Q: What does r2SCAN+rVV10 give for a surface C atom (bonded to 3 C, and to Cl of the adsorbate; 0.1 Å above the adsorbate-free surface's top heavy atom) beside reacted SiCl4 (split into Cl3Si (on C) and Cl (on C)) on bare diamond(100), with symmetric dimers (2×1) (coverage 0.99 per nm²) (remark: other products may be lower)?
A: The shortest bond length C-C is 1.52 Å, the longest bond length C-C is 1.66 Å and the bond length C-Cl (to the adsorbate) is 1.78 Å.

Task: estimate the r2SCAN+rVV10 result for a C atom (in C12H9Co2O6; bonded to 2 C and 2 Co) of reacted dicobalt hexacarbonyl tert-butylacetylene (split into C12H9Co2O6 (on N and Si) and H (on N)) on bare (0001) face of beta-Si$_3$N$_4$ (coverage 0.67 per nm²) (remark: the surface is metastable, as it has a lower form; other products may be lower).
Answer: shortest bond length C-C 1.35 Å, longest bond length C-C 1.50 Å, shortest bond length C-Co 1.95 Å, longest bond length C-Co 2.01 Å and height above the adsorbate-free surface's top heavy atom 2.7 Å

Q: What does r2SCAN+rVV10 give for a C atom (in C11H19O2; bonded to 4 C; one of 2 alike) of reacted 2,2,6,6-tetramethyl-3,5-heptanedione (enol) (split into C11H19O2 (on Cu) and H (on O)) on clean (111) surface of Cu$_2$O (coverage 0.81 per nm²) (remark: another termination may be more stable; the surface is metastable, as it has a lower form; includes a rearrangement of the slab; other products may be lower)?
A: The shortest bond length C-C is 1.53 Å, the longest bond length C-C is 1.54 Å and the height above the adsorbate-free surface's top heavy atom is 3.1 Å.